1. MgFeClBr3, sheet: HSEsol net magnetization 0.67 μ_B/atom
2. Mn₃Ba₂As₂O₂ (space group I4/mmm), with the lattice vectors of Ba₂Zn₃As₂O₂: r2SCAN net magnetization 1.35 μ_B/atom
3. PdFe₃Li₃O₈ (space group R-3m), -1.6% isotropic strain within the (0001) plane: revTPSS net magnetization 1.00 μ_B/atom
4. NaMnBi (space group P4/nmm), -0.75% biaxial strain in the (110) plane: PBE net magnetization 0.00 μ_B/atom
5. Ni₂Co₃Fe₃ (space group Pmmm): WC net magnetization 1.67 μ_B/atom
6. Hf3Ti2CrN6 (space group Pm): LDA net magnetization 0.14 μ_B/atom
7. PtNi3 (space group Pmmm), +2.4% uniaxial strain along [010]: PBEsol net magnetization 0.58 μ_B/atom [lab value: unstrained Ni0.75Pt0.25 (alloy): saturation moment per atom 0.44 μB]
8. La3FeAl2O9 (space group P4/mmm), +2.4% biaxial strain in the (001) plane: PBEsol net magnetization 0.16 μ_B/atom